* A-La2O3, substitutional titanium on the lanthanum site, 1 in 18: r2SCAN+rVV10 (remark: doubtful: the run may have ended in a false, metastable or unconverged electronic or spin state) highest spin magnetic moment among all atomic sites 0.550 μB
* HfTi3Ge2 (space group Fmm2, No. 42): PBEsol (remark: doubtful: it relaxed to a cell whose proportions differ from the given one's by over 8%) DOS within ~0.4 eV of EF 0.900 states/eV per atom